Calculated properties

## bare GaAs(111)B surface in its (2×2) phase, reaction GaCl3(g) → GaCl2* + Cl* (dissociative adsorption) at two atoms of one trimer (bare As and bare As), 1.66 nm² supercell
transition-state theory on r2SCAN+rVV10 results
remark: this method missed its lab check on barriers
log10 of the gas-surface reaction rate in s⁻¹ per free site at a reactant gas pressure of 1 Torr and 400 °C: -1.6
log10 of the gas-surface reaction rate in s⁻¹ per free site at a reactant gas pressure of 1 Torr and 550 °C: -0.9
log10 of the gas-surface reaction rate in s⁻¹ per free site at a reactant gas pressure of 1 Torr and 700 °C: -0.4
lg(k/s⁻¹), adsorbed state → TS, at 400 °C: 3.5
lg(k/s⁻¹), adsorbed state → TS, at 550 °C: 5.2
lg(k/s⁻¹), adsorbed state → TS, at 700 °C: 6.4

## otherwise H-covered Ge(001)-2×1, reaction Si3H8(g) → Si3H7* + H* (dissociative adsorption) at the two atoms of one dimer (bare Ge and bare Ge), 2.56 nm² cell
transition-state theory on HSE06-D3(BJ)//r2SCAN+rVV10 with a ωB97M-V cluster correction results
remark: r2SCAN+rVV10 missed its lab check on barriers
log10 of the gas-surface reaction rate in s⁻¹ per free site at a reactant gas pressure of 1 Torr and 300 °C: 1.0
log10 of the gas-surface reaction rate in s⁻¹ per free site at a reactant gas pressure of 1 Torr and 400 °C: 0.8
log10 of the gas-surface reaction rate in s⁻¹ per free site at a reactant gas pressure of 1 Torr and 500 °C: 0.8
lg(k/s⁻¹), adsorbed state → TS, at 300 °C: 6.8
lg(k/s⁻¹), adsorbed state → TS, at 400 °C: 7.6
lg(k/s⁻¹), adsorbed state → TS, at 500 °C: 8.1

## clean (110) surface of InP, etch step SF6(g) → 2 F (each on 1 In) + SF4 (near the surface, with no covalent bond to it) (SF6 breaking its S-F bond), 1.47 nm² supercell
transition-state theory on HSE06-D3(BJ)//r2SCAN+rVV10 results
remark: not checked against measurements; a spin crossing wasn't calculated
log10 of the rate of passing over the activation barrier in s⁻¹ per available site, gas reactant at 1 Torr, 25 °C: -13.9
log10 of the rate of passing over the activation barrier in s⁻¹ per available site, gas reactant at 1 Torr, 250 °C: -6.2
log10 of the rate of passing over the activation barrier in s⁻¹ per available site, gas reactant at 1 Torr, 600 °C: -1.7
log10 of the rate coefficient in s⁻¹ for crossing the activation barrier from the adsorbed state, 25 °C: -7.9
log10 of the rate coefficient in s⁻¹ for crossing the activation barrier from the adsorbed state, 250 °C: 1.5
log10 of the rate coefficient in s⁻¹ for crossing the activation barrier from the adsorbed state, 600 °C: 6.6

## surface-fluorinated monoclinic ZrO₂(1̄11) (F coverage: 18.0 atoms/nm²), ligand transfer F* + BCl3 → Cl* + BFCl2, which hands Cl to a top Zr atom (originally bonded to 5 F and 3 O; already with 1 Cl in place of as many F), 1.33 nm² supercell
transition-state theory on HSE06-D3(BJ)//r2SCAN+rVV10 results
remark: r2SCAN+rVV10 missed its lab check on barriers; a lower path may exist; a surface atom is also pulled from its site; the starting surface has a lower form; the surface is metastable, as it has a lower form
log10 of the rate of passing over the activation barrier in s⁻¹ per available site, gas reactant at 1 Torr, 150 °C: -4.2
log10 of the rate of passing over the activation barrier in s⁻¹ per available site, gas reactant at 1 Torr, 250 °C: -3.2
log10 of the rate of passing over the activation barrier in s⁻¹ per available site, gas reactant at 1 Torr, 350 °C: -2.6
log10 of the rate coefficient in s⁻¹ for crossing the activation barrier from the adsorbed state, 150 °C: 1.0
log10 of the rate coefficient in s⁻¹ for crossing the activation barrier from the adsorbed state, 250 °C: 2.9
log10 of the rate coefficient in s⁻¹ for crossing the activation barrier from the adsorbed state, 350 °C: 4.2

## 3C-SiC(001)-2×1 with the rest of the surface covered by H, reaction SiH2(g) + CH3* → CH2(SiH3)* (insertion in a surface bond) at a surface Si atom, H bonded to a neighbouring Si, A = 1.52 nm² per cell
transition-state theory on r2SCAN+rVV10 results
remark: not checked against measurements; a structure isn't fully relaxed
log10 of the gas-surface reaction rate in s⁻¹ per free site at a reactant gas pressure of 1 Torr and 1100 °C: 1.7
log10 of the gas-surface reaction rate in s⁻¹ per free site at a reactant gas pressure of 1 Torr and 1350 °C: 2.0
log10 of the gas-surface reaction rate in s⁻¹ per free site at a reactant gas pressure of 1 Torr and 1600 °C: 2.2

## bare GaAs(110), reaction PH3(g) → PH2* + H* (dissociative adsorption; PH2 goes to the In atom and H to the As atom) at two bonded surface atoms (bare In and bare As), 1.35 nm² supercell
transition-state theory on r2SCAN+rVV10 results
remark: this method missed its lab check on barriers
log10 of the gas-surface reaction rate in s⁻¹ per free site at a reactant gas pressure of 1 Torr and 400 °C: -2.8
log10 of the gas-surface reaction rate in s⁻¹ per free site at a reactant gas pressure of 1 Torr and 550 °C: -1.7
log10 of the gas-surface reaction rate in s⁻¹ per free site at a reactant gas pressure of 1 Torr and 700 °C: -1.0

## hydroxylated α-cristobalite SiO₂(101) with 4.9 single silanols per nm², reaction O-SiH2Me* + O3 → O-SiHMe(OOOH)* (oxidant's insertion; following O-H* + SiH3Me → O-SiH2Me* + H2; the grafted Si is bonded to one O of the surface), 1.63 nm² supercell
transition-state theory on r2SCAN+rVV10 results
remark: not checked against measurements; one determinant describes ozone poorly
log10 of the gas-surface reaction rate in s⁻¹ per free site at a reactant gas pressure of 1 Torr and 100 °C: 3.4
log10 of the gas-surface reaction rate in s⁻¹ per free site at a reactant gas pressure of 1 Torr and 200 °C: 2.9
log10 of the gas-surface reaction rate in s⁻¹ per free site at a reactant gas pressure of 1 Torr and 300 °C: 2.7
log10 of the gas-surface reaction rate in s⁻¹ per free site at a reactant gas pressure of 1 Torr and 400 °C: 2.5
lg(k/s⁻¹), adsorbed state → TS, at 100 °C: 9.1
lg(k/s⁻¹), adsorbed state → TS, at 200 °C: 9.5

## (2×1) Si₀.₅Ge₀.₅(100) with one hydrogen atom chemisorbed on each atom of the surface dimers, etch step (*Ge)2(*SiH)Ge• + CH3Cl(g) → (*Ge)2(*SiH)GeCl + CH3(g) (the dangling bond taking Cl from CH3Cl), cell area 1.22 nm²
transition-state theory on HSE06-D3(BJ)//r2SCAN+rVV10 with a CCSD(T) cluster correction results
remark: this method missed its lab check on barriers; one random arrangement of the alloy; semilocal DFT tends to lower or remove radicals' barriers
log₁₀[r(1 Torr, 25 °C)/s⁻¹] for reaction from the gas phase (r per free site): -5.0
log₁₀[r(1 Torr, 250 °C)/s⁻¹] for reaction from the gas phase (r per free site): -1.2
log₁₀[r(1 Torr, 600 °C)/s⁻¹] for reaction from the gas phase (r per free site): 1.1
log₁₀[k(25 °C)/s⁻¹] for reaction from the adsorbed complex: 0.4
log₁₀[k(250 °C)/s⁻¹] for reaction from the adsorbed complex: 5.8
log₁₀[k(600 °C)/s⁻¹] for reaction from the adsorbed complex: 8.7